[r2SCAN meta-GGA] HfMnAl [Imma]: N(EF) = 0.72 per eV per atom
[r2SCAN meta-GGA] NdB₆ (neodymium hexaboride) [Pm3̄m]: N(EF) = 0.10 per eV per atom